Calculated properties

formula & symmetry & case & theory & remark & valence-band DOS effective mass m$_{d}$* from HSE06 [m0] \\
\hline
NdLaSe$_{3}$ & Pnma, orthorhombic & - & HSE06 with spin-orbit coupling where it matters, at 300 K & without spin-orbit coupling & 1.97 \\
Cd$_{3}$PCl$_{3}$ & P-3m1, trigonal & - & HSE06 with spin-orbit coupling where it matters, at 300 K & - & 21.70 \\
Cu2InBS4 & I-4 & - & HSE06 with spin-orbit coupling where it matters, at 300 K & - & 4.29 \\
InCdAgS$_{3}$ & Cm, monoclinic & - & HSE06 with spin-orbit coupling where it matters, at 300 K & - & 2.68 \\
InAg$_{2}$BSe$_{4}$ & I-4, tetragonal & - & HSE06 with spin-orbit coupling where it matters, at 300 K & - & 1.85 \\
ordered MgTe$_{0.75}$S$_{0.25}$ & I-42m, tetragonal & - & HSE06 with spin-orbit coupling where it matters, at 300 K & - & 2.07 \\
CdAl4As4S & Pmn21 & carriers: holes & HSE06 with spin-orbit coupling where it matters, at 300 K & - & 0.65 \\
clausthalite (PbSe) & - & - & HSE06 with spin-orbit coupling where it matters, at 300 K & - & 0.16 \\
defect chalcopyrite Ga$_{2}$ZnTe$_{4}$ & - & - & HSE06 with spin-orbit coupling where it matters, at 300 K & - & 0.57 \\
CdCu$_{2}$GeTe$_{3}$Se & Cm, monoclinic & - & HSE06 with spin-orbit coupling where it matters, at 300 K & - & 0.44 \\
ordered GeTe$_{0.875}$S$_{0.125}$ & R3m, rhombohedral & - & HSE06 with spin-orbit coupling where it matters, at 300 K & - & 1.03 \\
ordered Hg$_{0.2}$Zn$_{0.8}$Se & I-4, tetragonal & - & HSE06 with spin-orbit coupling where it matters, at 300 K & - & 0.97 \\
In$_{2}$GeTe$_{4}$ & I-4, tetragonal & - & HSE06 with spin-orbit coupling where it matters, at 300 K & - & 1.65 \\
ordered Mg$_{0.5}$Cd$_{0.5}$SnP$_{2}$ & I-4, tetragonal & - & HSE06 with spin-orbit coupling where it matters, at 300 K & - & 0.68 \\
Zn$_{3}$TeS$_{2}$ & Cc, monoclinic & - & HSE06 with spin-orbit coupling where it matters, at 300 K & - & 0.73 \\
Fe$_{2}$Ba$_{2}$OS$_{2}$F$_{2}$ & I4/mmm, tetragonal & carriers: holes & HSE06 with spin-orbit coupling where it matters, at 300 K & without spin-orbit coupling & 14.28 \\